Computed values

HSE06 on r2SCAN geometries run on amorphous In-Ga-Zn oxide (In:Ga:Zn = 2:1:3), O atom (bonded to 3 In; 3.85 Å from the defect) at interstitial H (charge +1; as a hydroxyl; nearest metals In at 2.6 Å, Ga at 2.6 Å, In at 2.7 Å, In at 3.1 Å and In at 3.2 Å) (remark: such values missed their lab check; a learned potential made the glass; includes a lasting rearrangement of the glass) finished: quadrupole coupling C_Q of ¹⁷O = 5.89 MHz
r2SCAN+rVV10 run on α-cristobalite SiO2(101) with 4.9 single silanols per nm², band of the antisymmetric N-C stretch of CH3 bonded to N (mixed with the rock of CH3 bonded to N; the lower in wavenumber of 2 such; one mode per cell) at the reacting site before the step O-Hf(C5H5)(NMe2)2* → O-HfH(C5H5)(NMe2)* + MeN=CH2 (earlier: HfCp(NMe2)3 binds at O-H and loses NMe2 as HNMe2), 1.6 nm² cell (remark: not checked against measurements) finished: infrared intensity (per cell, field normal to the surface) = 4.5 km/mol
ωB97X-D3(BJ) run on transition structure for the gas-phase insertion reaction between SiCl(CH3)3 and GeH2 to give CH3Si(CH3)2GeH2Cl, singlet-state reaction finished: Si-Cl distance (breaking bond) = 2.40 Å, Si-Cl Mayer bond order (breaking bond) = 0.57, Si-Ge distance (forming bond) = 2.61 Å, Si-Ge Mayer bond order (forming bond) = 0.60, Ge-Cl distance (forming bond) = 2.37 Å, Ge-Cl Mayer bond order (forming bond) = 0.59
r2SCAN+rVV10 run on tetragonal (P42/nmc) Hf0.5Zr0.5O2 co-doped with La on 6.25% and Gd on 6.25% of the cation sites, with compensating vacancies on 3.12% of the O sites, zero stress, one Hf14Zr14La2Gd2O62 special quasirandom structure (SQS) (remark: not checked against measurements; 4f levels left out) finished: theoretical band gap (counting any defect levels) = 4.5 eV
rev-vdW-DF2 run on reaction Ru(Me-amd)2(CO)2* + O* → Ru(CH3NC(CH3)NCH2)(Me-amd)(CO)2* + OH* on Ru(10-15) precovered with 5.9 O per nm², 1.69 nm² cell, Me-amd: N,N'-dimethylacetamidinate (remark: this method missed its lab check on clean surfaces' barriers; the layer rearranges into a higher form than its reference, and a lower one may exist; the search may have missed a lower arrangement of the layer) finished: activation barrier from the separately adsorbed reactants = 1.78 eV
optB86b-vdW on r2SCAN geometries run on tetragonal Al3Ru2 in No. 139, solute In atoms, element-rich limits at μ_i = μ_i(pure element) or where a vacancy formation energy reaches zero, other compounds neglected (remark: the same calculation in r2SCAN missed its lab check; this route is in doubt) finished: equilibrium activation energy of diffusion by Ru vacancies, from its most stable site (Ru-rich) = 7.23 eV, equilibrium activation energy of diffusion by Al vacancies, from its most stable site (Ru-rich) = 2.93 eV, equilibrium activation energy of diffusion by Ru vacancies, from its most stable site (Al-rich) = 3.59 eV, equilibrium activation energy of diffusion by Al vacancies, from its most stable site (Al-rich) = 4.87 eV
DD-PBE0 on HSE06 geometries run on α-alumina, substitutional La on the Al site neighboring substitutional Ga on the Al site, charge +1, spin 1/2, about C1 symmetry, nucleus: O with 4 Al at 1.86 to 1.99 Å, 2.52 Å from the atom with the most spin finished: isotropic ¹⁷O hyperfine coupling a = -6.59 MHz, axial ¹⁷O hyperfine coupling b (A∥ = a + 2b) = -6.86 MHz, quadrupole coupling eQVzz/h of ¹⁷O = 2.14 MHz, net spin on the atom (in its Voronoi cell) = 0.036 electrons
r2SCAN+rVV10 run on Si(100)-(2×1), with one H on each dimer atom, band of the Si-H stretch of SiH bonded to three Si (the higher in wavenumber of 2 such; 2 modes per cell) at the reacting site after the step Si-H* + Mo(NtBu)2(NMe2)2 → Si-Mo(NtBu)2(NMe2)* + HNMe2, 1.2 nm² cell (remark: the product may have lower forms) finished: harmonic wavenumber of the band's lowest mode = 2185 cm-1, harmonic wavenumber of the band's highest mode = 2190 cm-1
DFT (r2SCAN) run on β-silicon nitride, substitutional Hf on the Si site neighboring substitutional Hf on the Si site, defect charge of 0 finished: Bader charge of Si (one atom 4.2 Å from the defect's centre) = 3.08 e
LAK on r2SCAN geometries run on amorphous In-Ga-Zn oxide (In:Ga:Zn = 3:2:1), O atom (bonded to 3 In and 1 Ga; 3.44 Å from the defect) at interstitial H (charge +1; as a hydroxyl; nearest metals Zn at 2.4 Å, In at 2.6 Å, Zn at 2.8 Å, Ga at 3.2 Å and Ga at 3.4 Å) (remark: such values missed their lab check; a learned potential made the glass) finished: quadrupole coupling C_Q of ¹⁷O = -2.36 MHz
RPBE//rev-vdW-DF2 run on NH3* dissociation to NH2* + H* on CH2CHCH2/Ir(211) with 1.8 CH2CHCH2 species/nm², surface cell area 1.09 nm² finished: activation barrier from the adsorbed reactant = 0.93 eV, reverse activation barrier from the separately adsorbed products = 1.59 eV, energy of the transition state less that on the clean surface, both relative to the gas = 0.35 eV
DFT (r2SCAN) run on beta-Ga2O3 in C2/m, Na on Ga's site, on the Ga site with 6 O neighbours at a mean 2.00 Å, net spin 0 μB at charge 0 and 1 μB at charge -1 (remark: the spin is unsure; from an extrapolated curve; such values missed their lab check) finished: relaxation energy (charge 0, from the geometry of charge -1) = 0.51 eV, relaxation energy (charge -1, from the geometry of charge 0) = 4.05 eV
HISS run on monoclinic zirconia, substitutional vanadium on the Zr site, spin-polarized, total moment 1 μB at charge state +2 and 0 μB at charge state +1 (remark: the same atoms are lower as another defect; the host itself traps this carrier about as well; this method missed its lab check) finished: transition level above valence band (+2/+1) = 0.90 eV, transition level below conduction band (+2/+1) = 5.24 eV
r2SCAN+rVV10 run on clean GaN(10-10), strained by −1.5% in its plane, reaction Ga(CH3)3(g) → Ga(CH3)2* + CH3* (dissociative adsorption; Ga(CH3)2 goes to the N atom and CH3 to the Ga atom) at two bonded surface atoms (bare Ga and bare N), 1.28 nm² cell (remark: this method missed its lab check on barriers; no saddle was found; the barrier from the intact adsorbed state is unknown) finished: activation barrier (from the start of the path) = 0.00 eV
DFT (r2SCAN) run on MgZnO2 (Pmc21) with Nb on 12.5% of the Zn sites (2.6×10²¹ cm⁻³), ordered alloy, periodic array of neutral dopants, at the undoped r2SCAN lattice, site symmetry m, no spin-orbit coupling (remark: not checked against measurements; the host is distorted throughout the cell; another form is close in energy, and other methods may prefer it; one dopant per cell can't show mixed charge states) finished: number of free carriers per dopant in the host's bands = 0.00
hybrid DFT (HSE06) run on N-on-O substitutional defect near the amorphous Al2O3/amorphous In3GaZn2O8 heterointerface, interface 1, depth 6.9 Å into a-In3GaZn2O8, CN(Ga) = 1, CN(In) = 1, CN(Zn) = 2 (remark: one site in one model; its depth differs with its charge; this method missed its lab check) finished: isotropic N-14 hyperfine coupling of the atom with the most spin (charge state +4) = 45.9 MHz